Compound  System  Theory  Remark  Implicit solvation term in ΔG‡ (25 °C) [kJ mol⁻¹]  Zero-point component ΔE_ZPE of the Gibbs activation energy at 25 °C [kJ mol⁻¹]  Thermal enthalpy contribution to the Gibbs free energy of activation at 25 °C [kJ mol⁻¹]  Entropic contribution (−TΔS‡) to the Gibbs free energy of activation at 25 °C [kJ mol⁻¹]
the aqueous cleavage of the Ti-O bond of Ti(OH)3-OTi(OH)3 (a cluster model of TiO2) by HCl  3 further explicit waters, etchant at 1 mol/L, its parts already together, a path on which the metal first binds the new group  ωB97M-V/SMD//B3LYP-D4  this method missed its lab check; the metal has fewer neighbors than in many solids, so may react far more easily than its film; the metal may hold too few waters; ωB97M-V's barriers on metals are below measured ones; forms with a further bridge, which can be much lower, were left out  -10.4  5.4  -1.7  5.1